{"formula": "Mg4Ir2GeSi", "sg": "P-6m2", "case": "(11-20) surface, 8.4 Å film", "xc": "DFT (r2SCAN)", "work function φ [eV]": 4.2}
{"formula": "cubic CuRh₂Ge", "sg": "Fm-3m", "case": "neutral interstitial nitrogen (Nᵢ), cell size N_atoms = 32", "xc": "DFT (r2SCAN)", "density of states within about 0.4 eV of the Fermi energy [states/eV per atom]": 0.386}
{"formula": "CuIn5", "sg": "I4/mcm", "case": "(100) surface, 7.0 Å film", "xc": "hybrid DFT (HSE06)", "remark": "doubtful: it includes the strain energy of another functional's geometry", "E_surf [J m⁻²]": 0.5}
{"formula": "Sc3Pt2Ga3", "sg": "P-62m", "case": "(10-10) surface, 18.3 Å film", "xc": "HSE12", "remark": "doubtful: it includes the strain energy of another functional's geometry", "E_surf [J m⁻²]": 1.7}
{"formula": "(100)-oriented tetragonal Ru₂Mg₂P surface", "sg": "P4/mbm", "case": "6.0 Å thick", "xc": "DFT-PBEsol", "remark": "doubtful", "density of states within about 0.2 eV of the Fermi energy [states/eV per atom]": 0.580}
{"formula": "orthorhombic ZrAgScSe₄", "sg": "Imma", "case": "selenium-site nitrogen (NSe) (next to 1 Ag, 2 Sc and 1 Zr), 1/32 substitution", "xc": "DFT (LDA)", "remark": "doubtful: it includes the strain energy of another functional's geometry", "ΔE_sub [eV]": 0.6}
{"formula": "monoclinic 1T'-WTe₂", "xc": "r2SCAN+D3(BJ)", "V/N [Å3/atom]": 26}
{"formula": "monoclinic BiIn₂Cu₂Co₂Sb", "sg": "Pm", "xc": "vdW-DF3-opt2", "V/N [Å3/atom]": 17}
{"formula": "trigonal Al₂GaN₂P", "sg": "P3m1", "case": "neutral interstitial phosphorus (Pᵢ), supercell size: 24 atoms, reference: pure elements", "xc": "r2SCAN-L", "remark": "doubtful: it includes the strain energy of another functional's geometry", "ΔEf [eV]": 4.3}
{"formula": "tetragonal AgZrHf", "sg": "P4/nmm", "xc": "DFT-PBEsol", "bulk modulus B [GPa]": 109}
{"formula": "tetragonal Cu₃Pt", "sg": "I4/mmm", "xc": "GAM", "density of states within about 0.2 eV of the Fermi energy [states/eV per atom]": 0.275}
{"formula": "Ni3Fe", "sg": "P4/mmm", "case": "(110) surface, 3.5 Å film", "xc": "HSE12s", "remark": "doubtful", "work function φ [eV]": 4.3}
{"formula": "(010)-oriented monoclinic BiYO₄ surface", "sg": "C2/c", "case": "16.6 Å thick", "xc": "r2SCAN+D3(BJ)", "ionisation energy [eV]": 7.4}
{"formula": "(100)-oriented orthorhombic SnLi₂O₃ surface", "sg": "Cmc2₁", "case": "5.0 Å thick", "xc": "DFT-PBEsol", "theoretical minimum direct band gap [eV]": 2.509}
{"formula": "Ge2Si3", "sg": "C2/c", "case": "(110) surface, 14.0 Å film, hydrogen-capped", "xc": "hybrid DFT (HSE06)", "theoretical minimum direct band gap [eV]": 2.344}
{"formula": "Sc2HfGe2", "sg": "P4/mbm", "case": "(100) surface, 3.6 Å film", "xc": "DFT-PBEsol", "E_surf [J m⁻²]": 2.0}